tetragonal ZnCuRhTi [I-4m2, No. 119] by r2SCAN -> Cu-site Vzz -0.53 ×10²¹ V/m², EFG asymmetry parameter η at the Cu site 0.00, magnitude of CQ(Cu) 2.82 MHz, highest NQR transition frequency for Cu 1.41 MHz, Zn-site Vzz -0.16 ×10²¹ V/m², EFG asymmetry parameter η at the Zn site 0.00